Computed values

Formula; Space group; Case; Theory; Result
AlFeHf; Amm2, No. 38; -; r2SCAN+DMFT at 600 K with a fixed double counting, paramagnetic, with an assumed rate for phonons; DMFT resistivity at 600 K 121 μΩ-cm
RhNi3Zr4; Pmm2, No. 25; (110) slab, spin-unpolarized; r2SCAN meta-GGA; specific surface energy 1.83 J/m²
Cu4Pd8Sr; I4/mmm, No. 139; (321) slab; r2SCAN meta-GGA; specific surface energy 1.56 J/m²
Y2Te5; Cmcm; -; r2SCAN+D4; theoretical energy gap 0.00 eV